* CuAuYSi2 (I-4m2), (100) face, 10.1-Å-thick slab: r2SCAN mean nearest-neighbor separation 2.510 Å, height difference between the highest and lowest nuclei in the film 8.580 Å, shortest interatomic distance 2.300 Å
* Y2PdAuAl4 (Amm2), (010) surface, 4.3 Å film: r2SCAN mean nearest-neighbor separation 2.684 Å, height difference between the highest and lowest nuclei in the film 2.367 Å, shortest interatomic distance 2.573 Å
* TiPt2Zn2 (C2/m), (001) surface, 8.8 Å film: r2SCAN mean nearest-neighbor separation 2.601 Å, height difference between the highest and lowest nuclei in the film 7.997 Å, shortest interatomic distance 2.549 Å
* ZnSr2Ba, (110) slab, approximately 8 Å thick, indexed in the ordered unit cell, with K on the outermost Ba sites: PBEsol mean nearest-neighbor separation 3.535 Å, thickness d from the bottommost to the topmost atom 7.031 Å, substituent–host nearest-neighbor distance in the film 4.436 Å
* Mg2STe (I-42d), (110) face, 6.4-Å-thick slab: HSE06 mean nearest-neighbor separation 2.470 Å, height difference between the highest and lowest nuclei in the film 4.988 Å, shortest interatomic distance 2.357 Å
* CdPb3SSe3 (Imm2), free-standing 2D crystal, 2L: r2SCAN+rVV10 mean nearest-neighbor separation 2.761 Å, thickness d from the bottommost to the topmost atom 9.455 Å, average interlayer spacing 6.148 Å
* zircon-type CrEuO4, (100) face, 10.9-Å-thick slab: PBEsol mean nearest-neighbor separation 1.776 Å, height difference between the highest and lowest nuclei in the film 9.864 Å, shortest interatomic distance 1.624 Å
* Hf2Te3 (P2_1/m), (010) face, 9.7-Å-thick slab: r2SCAN mean nearest-neighbor separation 2.773 Å, height difference between the highest and lowest nuclei in the film 8.868 Å, shortest interatomic distance 2.697 Å
* SrZn2P2 (P-3m1), (11-20) surface, 8.1 Å film: HSE06 mean nearest-neighbor separation 2.519 Å, height difference between the highest and lowest nuclei in the film 6.243 Å, shortest interatomic distance 2.370 Å
* Ag5MgCa (I-4m2), (100) face, 7.1-Å-thick slab: r2SCAN mean nearest-neighbor separation 2.788 Å, height difference between the highest and lowest nuclei in the film 6.119 Å, shortest interatomic distance 2.696 Å
* Bi2Se2Te (R3m), sheet, 2 layers: HSE06+D3 mean nearest-neighbor separation 2.961 Å, thickness d from the bottommost to the topmost atom 17.13 Å, average interlayer spacing 10.06 Å
* Cs2TeCl4I2 (I4/mmm), (101) face, 18.8-Å-thick slab: HSE06 mean nearest-neighbor separation 2.889 Å, height difference between the highest and lowest nuclei in the film 17.01 Å, shortest interatomic distance 2.534 Å